We ran HSE on a vacancy of Hf next to a vacancy of O in monoclinic HfO2 (P21/c) (on the O site with 3 Hf neighbours at a mean 2.08 Å, net spin 0 μB at charge 0 and 1 μB at charge -1, in a metastable form at charge 0) (remark: one charge is never the lowest (negative U)) and found that its transition level above valence band (0/-1) is 1.85 eV and its transition level below conduction band (0/-1) is 3.87 eV.